{"formula": "NbO2", "sg": "Pnma", "case": "in the VO2 lattice", "xc": "r²SCAN", "electronic DOS in a window of about ±0.4 eV centered on the Fermi energy [states/eV per atom]": 0.259}